Crystal, Case, Theory, Remark, "log10 of the forward rate constant (s⁻¹) at 25 °C, starting from the adsorbed reactant", "log10 of the forward rate constant (s⁻¹) at 250 °C, starting from the adsorbed reactant", "log10 of the forward rate constant (s⁻¹) at 600 °C, starting from the adsorbed reactant"
dimerized Si0.5Ge0.5(100)-(2×1) with all dimer atoms singly capped by hydrogen, "etch step (*Ge)(*Si)Ge(OH)2 + H2O(g) + H2O(g) → (*Si)Ge(OH)3 + *GeH + H2O(g) (H2O breaking the Ge-Ge back bond, with a second H2O as the proton's relay; once the site has reacted with 1 H2O), at the Ge that starts bonded to O at 1.79, O at 1.80, Si at 2.40 and Ge at 2.44 Å, whose 2.44 Å bond breaks, 1.22 nm² cell", transition-state theory on HSE06-D3(BJ)//r2SCAN+rVV10, r2SCAN+rVV10 missed its lab check on barriers; one random arrangement of the alloy, -25.7, -9.8, -1.3